DFT results

When a C atom (bonded to H, O and 2 C) of intact adsorbed AlMe2(OiPr) on CH$_{3}$-functionalized a-SiO$_{2}$ with 4.1 Si-CH$_{3}$ sites per nm² (adsorbed at an areal density of 0.69/nm²) is calculated with r2SCAN ΔSCF on r2SCAN+rVV10 geometries (remark: its lab check passed, but had no case like this; one small patch, and a learned potential made the glass), the C 1s core-electron binding energy (CEBE) from the adsorbate-free substrate's vacuum level on a scale anchored to one measured line is 291.73 eV.